formula & space group & functional & result \\
\hline
C20H24N4O6 & P-1, #2 & r2SCAN+rVV10 & hole mass m_h at 19 degrees from [11−1] 6.2 mₑ; hole effective mass at 34° from the normal to the bc plane 17 mₑ \\
Zn2FeTeO6 & P1, #1 & r2SCAN+U & elastic stiffness constant C11 290 GPa; elastic stiffness constant C12 159 GPa; elastic stiffness constant C13 112 GPa; elastic stiffness constant C22 256 GPa; elastic stiffness constant C23 108 GPa; elastic stiffness constant C33 235 GPa \\
C3H9N9O & P2_1, #4 & r2SCAN+rVV10 & cell volume per atom 8.4 Å³/atom \\
Rb3K2PuO6 & C2/m, #12 & DFT (r2SCAN) & Pu-site μ_spin magnitude (incl. SOC) 1.11 μB; net spin magnetic moment including spin–orbit interaction 0.96 μB per formula unit \\
Cs3TaS4 & Pnma & r2SCAN+rVV10 & incompressibility 19 GPa \\
Ag2NpSe3 & P31m, #157 & r2SCAN+rVV10 shifted to the HSE06 gap & long-wavelength refractive index 2.86; electronic dielectric constant 8.17; n at 589 nm 3.38; long-wavelength refractive-index anisotropy 0.146; birefringence at 589 nm 0.502; lowest photon energy with direct absorption coefficient α_dir ≥ 1 μm⁻¹ 1.71 eV \\
La2FeN2 & I4/mmm, #139 & DFT (r2SCAN) & d_NN(Fe–N) 1.87 Å; d_NN(La–N) 2.47 Å \\
Sr2P2S6·10H2O & P-1, #2 & r2SCAN+rVV10 & dE_g/dP 60.3 meV/GPa; theoretical hydrostatic deformation potential of the gap (dE_g/dlnV) -1.66 eV; theoretical rate of change of the minimum vertical gap with the natural logarithm of volume -1.66 eV; B 27.5 GPa \\